{"formula": "SiF4 on Mo(321)", "xc": "rev-vdW-DF2", "change in zero-point vibrational energy (ZPVE) upon adsorption [eV]": 0.01, "adsorbate net charge from Bader charge analysis [e]": -0.12, "Δφ on adsorption at 1.11 nm² per adsorbate [eV]": -0.20, "upper end of the adsorbate's harmonic vibrational spectrum [cm-1]": 988}
{"formula": "CHCOH on Ru(10-15)", "xc": "rev-vdW-DF2", "change in zero-point vibrational energy (ZPVE) upon adsorption [eV]": 0.02, "adsorbate net charge from Bader charge analysis [e]": -0.63, "Δφ on adsorption at 1.35 nm² per adsorbate [eV]": -0.16, "upper end of the adsorbate's harmonic vibrational spectrum [cm-1]": 3624}